{"compound": "wurtzite AlN", "system": "(Mg_Al–H_i) defect complex, charge -1, spin 1/2, about Cs symmetry, nucleus: Al with 4 N at 1.87 to 1.90 Å, 4.0 Å from the atom with the most spin", "method": "HSE", "remark": "this charge is never the stable one", "e²qQ/h of ²⁷Al [MHz]": 1.96, "asymmetry parameter of the electric-field-gradient (EFG) tensor": 0.49, "net spin within the atom's Voronoi cell [electrons]": 0.010, "l = 0 projected spin population in the atom's PAW sphere [electrons]": 0.003, "spin-up minus spin-down p occupation in the atom's PAW sphere [electrons]": 0.005, "atomic d spin population ρ_d (PAW sphere) [electrons]": 0.001}